a-Al₂O₃ (7.2 OH/nm²), inhibitor layer of 1,2-ethanedithiol (bound by ethanedithiol + OH* → C2H5S2* + H2O), 1.11 nm² cell, 0.9 molecules per nm² by r2SCAN+rVV10 (remark: one patch of a glass that a learned potential made; the slab has a lower form) -> mean interatomic distance of the S-Al bonds to the surface 2.41 angstrom, mean Bader charge of the largest adsorbed fragment of a molecule -0.78 e, Δμz of the cell relative to the uninhibited surface, with z along the outward normal and positive meaning positive end outward 0.11 e Å
CH3NC(CH3)O adsorbed on Rh(111) by rev-vdW-DF2 -> net adsorbate charge (Bader partitioning of the electron density) -0.37 e, work function shift on adsorption at 1 adsorbate per 1.01 nm² -1.00 eV, top harmonic vibrational frequency of the adsorbed species 3066 1/cm
Pb substituting for Cu at the Σ5 (310)[001] symmetric tilt grain boundary in fcc Cu, one Pb atom per 0.20 nm² of boundary, pulled along its normal at 0 K with the lateral lattice held, 40-site bicrystal 3.6 Å across at its narrowest with boundaries 12 Å apart, strain counted from the clean bicrystal's length, tension positive by GGA-PBEsol (remark: not fully relaxed) -> tensile stress at 21% strain 8.6 GPa
elementary step cyclo[C(CH₃)(SiH)CHCHCHCH]* → cyclo[C(CH₃)(Si)CHCHCHCH]* + H* over Si-terminated PtSi(011) (lattice parameters b < a < c) by harmonic transition-state theory on r2SCAN+rVV10//rev-vdW-DF2 (remark: the same calculation in rev-vdW-DF2 missed its lab check on barriers) -> log10 of the forward rate constant in s⁻¹ at 200 °C 8.9, log10 of the forward rate constant in s⁻¹ at 300 °C 9.7, log10 of the forward rate constant in s⁻¹ at 400 °C 10.2, log10(k_rev/s⁻¹) at 300 °C, per site at unit coverages 6.2
diamond cubic Si, interstitial C, charge +1, spin 1/2, about C2v symmetry by r2SCAN on HSE06 geometries -> total spin population on the C atoms 0.54 electrons, total spin population on the Si atoms 0.46 electrons
vapor-phase conversion of SiH₂I₂ and BH₃ into SiH₃I and BH₂I by exchange of ligands by CCSD(T)//ωB97X-D3(BJ) (remark: not checked against measurements) -> ΔrH(298 K) 0.4 kJ mol⁻¹
gaseous GeCl2(NCMe), name: (acetonitrile)dichlorogermanium by B2GP-PLYP-D3(BJ)//ωB97X-D3(BJ) (remark: not checked against measurements) -> vertical ionisation energy (VIE) 9.20 eV, adiabatic ionization energy (AIE) 8.35 eV, EA_ad (anion is a loosely bound fragment complex) 1.45 eV, VDE of the anion (dissociated into weakly bound fragments) 2.11 eV
bare W(110) as against amorphous Ta₂O₅ with 4.7 × 10¹⁴ OH/cm², initial uptake of tetrakis(dimethylamido)hafnium after the inhibitor trimethoxy(propyl)silane (100 Pa; a layer with a one-molecule gap in each cell wherever it stays), precursor at 10 Pa by transition-state theory on r2SCAN+rVV10 (no better than guessing on published processes) (remark: this method missed its lab check on sticking probabilities; first steps on ideal surfaces, not a film's selectivity; one patch of a glass that a learned potential made; the slab has a lower form; this approach missed its lab check on selectivity; uptake on Ta2O5 may be too high) -> orders of magnitude by which uptake on W(110) is faster than on Ta₂O₅ at 150 °C 0.0
amorphous SiO2 with 4.1 OH per nm², carrying the product of O-H* + Ru(tmm)(CO)3 → O-Ru(CO)3(tmm·H)*, reaction Ru(CO)3(tmm·H)* + H2 → Ru(CO)2(tmm·H)(H2)* + CO, 1.45 nm² cell by ωB97M-V//r2SCAN+rVV10 (remark: not checked against measurements; one patch of a glass that a learned potential made; the slab has a lower form) -> ΔE_rxn (separated reactants → adsorbed products) 0.62 eV, net reaction energy with reactants and products at infinite separation 0.79 eV, product desorption energy 0.17 eV
monoclinic ZrO2 in P21/c, Fe on Zr's site, charge 0, spin 2, about C1 symmetry, nucleus: O with 1 Fe at 2.02 Å and 3 Zr at 2.19 to 2.54 Å, 2.02 Å from the atom with the most spin by HSE (remark: the ground state is unsure) -> principal component of A(¹⁷O) with the smallest absolute value -1.30 MHz, ¹⁷O HFC principal value Aii (second largest in magnitude) -6.00 MHz, principal component of A(¹⁷O) with the largest absolute value -7.31 MHz, core-polarization contribution to the ¹⁷O isotropic hyperfine coupling constant 0.08 MHz
gas-phase reaction RhCl → Rh + Cl by r2SCAN-D4//PBE0-D3(BJ) (remark: not checked against measurements; spin-orbit coupling is treated only roughly; a ground state's spin is unsure) -> bond dissociation enthalpy at 298 K 388.7 kJ mol⁻¹
amorphous mixed oxide of indium, gallium and zinc in the atomic proportions 4:1:1, O atom (bonded to 2 In and 1 Ga; 2.82 Å from the defect) at an O vacancy holding one H (charge +1; as H on metal; the missing O was bonded to 4 In; nearest metals In at 2.0 Å, In at 2.3 Å, In at 2.6 Å, In at 2.6 Å and In at 3.5 Å) by LAK on r2SCAN geometries (remark: such values missed their lab check; a learned potential made the glass) -> ¹⁷O quadrupole coupling C_Q (eQV_zz/h) 4.24 MHz
Ni₂Al₃(101̄0) slab in P3̄m1, outer planes as cut: AlNi/Al/AlNi/AlNi at depths of 0.0/1.2/2.3/3.5 Å, axes: 4.0 × 4.0 × 4.9 Å by RPBE//rev-vdW-DF2 (remark: not checked against measurements) -> electron work function 4.48 eV
the reaction Ta(NH2)F* → Ta(HF)(NH)* on N-terminated ε-TaN(10-11) by r2SCAN+rVV10//rev-vdW-DF2 (remark: this method puts whole depositions too far uphill) -> energy change of the surface reaction, each species adsorbed on its own 2.25 eV
La substituting for Hf paired with an O vacancy at the 180° domain wall on (010) in polar orthorhombic (Pca2₁) Hf₀.₅Zr₀.₅O₂, with the tetragonal pattern reversed and the polar layers in register, which is locally Pbca, cations ordered in planes that alternate along c, charge +1, defect at (0, 0, 0) and (-0.25, -0.25, -0.25) of the non-polar parent's cell, 3-fold O site, one defect per 53 Å² of wall, wall moving with oxygen crossing the cation plane by PBEsol on r2SCAN+rVV10 geometries (remark: not checked against measurements; uncorrected for its images' field, which can attract the wall) -> ΔE‡ of the domain-wall step through the defect, easier direction 0.612 eV, energy barrier for the domain wall to step through the defect in the harder direction 1.714 eV, Ea for domain-wall motion past the defect (overall, easy direction) 0.830 eV, overall DW propagation barrier across the defect site (harder direction) 1.924 eV
zinc-blende SiC (3C, F-43m) with 3.7% Sn substitution on the C sublattice (1.8×10²¹ dopants/cm³), periodic array of neutral dopants, at the undoped r2SCAN lattice, no spin-orbit coupling by LAK on r2SCAN geometries (remark: not checked against measurements; the valence band edge is ill-defined) -> computed mean energy of the second-lowest impurity band in the gap (above the valence band edge) 1.16 eV, computed bottom of the second-lowest impurity band in the gap (above the valence band edge) 0.79 eV, computed top of the second-lowest impurity band in the gap (above the valence band edge) 1.54 eV, filling of the second-lowest impurity band in the gap 100 %, share on Sn of the second-lowest impurity band in the gap 34 %, share on Sn's neighbors of the second-lowest impurity band in the gap 21 %
clean (100) surface of MgO, surface Mg atom (bonded to 3 O, and to F of the adsorbate; 0.6 Å above the adsorbate-free surface's top heavy atom) beside reacted F2 (split into 2 × F (on Mg)), coverage 0.71 per nm² by HSE06 ΔSCF on r2SCAN+rVV10 geometries (remark: its lab check passed, but had no case like this; other products may be lower) -> Mg 2p3/2 chemical shift referenced to the substrate's own Mg 2p3/2 line 1.33 eV
Sn-substitutional Mg in freestanding ML 1T-SnS₂ by r2SCAN+rVV10 (remark: one charge is never the lowest in HSE06 (negative U); such values missed their lab check) -> (0/-) charge transition level above the VBM 1.54 eV, (0/-) charge transition level below the CBM 0.41 eV, Fermi-level position of the 0/-1 charge-state transition, with the vacuum level as zero -5.57 eV, (-/2-) charge transition level above the VBM 1.28 eV, (-/2-) charge transition level below the CBM 0.67 eV, Fermi-level position of the -1/-2 charge-state transition, with the vacuum level as zero -5.83 eV
Si adatom on the Nb/Si-terminated C40-NbSi₂(112̄0) surface, ideal cut, lowest-energy termination by RPBE + transition-state theory with r2SCAN vibrations (remark: the same calculation in r2SCAN missed its lab check on pure metals' adatoms; this ideal face wouldn't be stable in equilibrium) -> log10[Dd (cm²/s)] along [001] at T = 300 °C -12.7
CH₃C(CH)OH/Ir(211) by RPBE//rev-vdW-DF2 (remark: the same calculation in rev-vdW-DF2 missed its lab check) -> formation energy E_f with respect to gaseous CH₄, H₂O and H₂ 2.86 eV
aqueous conversion of [FeF4(H2O)2]⁻ (octahedral, sextet) to [FeF4]⁻ (tetrahedral, sextet), balanced by liquid water by ωB97M-V/SMD//B3LYP-D4 with no outer waters (remark: not checked against measurements) -> standard Gibbs free energy change at 25 °C -1.9 kJ mol⁻¹
WSSe/WSe₂ heterobilayer with AbA BcB stacking (top layer S-W-Se from the bottom up), sites lettered from the bottom, anions in capitals, strained to a common lattice by r2SCAN+rVV10 (remark: not checked against measurements) -> spacing of the atomic planes bounding the van der Waals gap 3.168 angstrom, electrostatic potential jump from the vacuum below to the vacuum above 584.8 mV, frequency of the shearing vibration between rigid layers 15.5 1/cm, layer-breathing mode (LBM) frequency for rigid layers 25.9 1/cm, electron transfer between the layers (positive when the upper layer gains electrons) 3.85 ×10¹² cm⁻²
GaN(0001) with three NH₂ and one NH₃ per four surface Ga atoms (one adsorbate on each), band of the torsion of NH2 bonded to Ga (the 4th highest in wavenumber of 4 such; 2 modes per cell), 1.0 nm² cell by GGA-PBEsol (remark: not checked against measurements; the slab has an unscreened polarization field; less sure, as it couples to atoms that were held; rough, from few k-points) -> in-plane IR intensity per cell (x + y) 770 km/mol
amorphous phase of InGaZnO₄ (270 K/ps quench), O atom (bonded to 3 In and 1 Zn at 1.89 to 2.32 Å), defect-free, quenched sample 4 by LAK on r2SCAN geometries (remark: such values missed their lab check; a learned potential made the glass) -> ¹⁷O quadrupole coupling C_Q (eQV_zz/h) 2.49 MHz
second transition state in the aqueous cleavage of the Si-H bond of SiH(SiH3)2-H (a cluster model of silicon) by HF2⁻, 3 further explicit waters, etchant at 1 mol/L, associative path; at this point: Si-H breaks and H transfer by ωB97M-V/SMD//B3LYP-D4 -> Si–H(leaving group) Wiberg bond index 0.35, q_IAO(central Si) 0.57 e, IAO-derived partial atomic charge on the H being displaced -0.29 e
amorphous mixed oxide of indium, gallium and zinc in the atomic proportions 2:2:1, H atom (of a hydroxyl; nearest O at 0.985 and 1.85 Å; its O has Zn at 1.99 Å (which has 4 O), In at 2.12 Å (6 O), In at 2.55 Å (6 O)) at interstitial H (charge +1; as a hydroxyl; nearest metals Zn at 2.5 Å, Zn at 2.7 Å, Ga at 2.8 Å, In at 2.8 Å and In at 2.9 Å) by r²SCAN (remark: such values missed their lab check, which had only other elements; a learned potential made the glass) -> C_Q(²H) 0.235 MHz, η (EFG) 0.04
gas-phase reaction HfI4 + H2O → HfI3(OH) + HI by CCSD(T)//PBE0-D3(BJ) (remark: not checked against measurements) -> ΔH_rxn at 298 K -3.4 kJ mol⁻¹
Mo interstitial defect in hydrogenated a-C with 36 at.% H, charge +2, mean over cells' lowest sites by r²SCAN (remark: the glass is a bond-switching model; charge or spin leaves the guest in some cells) -> q_Bader(Mo) 1.40 e, total spin moment M_tot 1 Bohr magnetons
bcc Mo(110) slab with one H adsorbate atom per surface supercell, 112 Å² surface cell by r²SCAN -> mean interatomic distance of bonded Mo–H pairs linking added atoms and substrate 1.99 angstrom
elementary step *SiHF → *SiH + *F on the Si/Ti-terminated (131) facet of TiSi₂ (C54 structure, a < b < c) by rev-vdW-DF2 (remark: the saddle is mainly another motion than the bond's breaking) -> F-Si bond length in the transition state (breaking bond) 1.78 angstrom, magnitude of the imaginary frequency at the transition state in the rigid-slab approximation 117 1/cm, Bader charge on the adsorbate in the transition state (net) -0.47 e, ΔE_ZPE‡ for the forward reaction -0.03 eV
gas-phase dissociative ionization e⁻ + SiCl2(SMe) → SiCl(SMe)⁺ + Cl + 2 e⁻ by ωB97M-V//ωB97X-D3(BJ) (remark: not checked against measurements) -> thermochemical onset at 0 K 11.52 eV
tetragonal (P42/nmc) ZrO2 with Ti on 18.8% of the cation sites, stress-free, one quasi-random Zr26Ti6O64 cell by r²SCAN (remark: not checked against measurements; the tetragonal cell is distorted, and is tetragonal only on average) -> ε∞ (mean) 5.24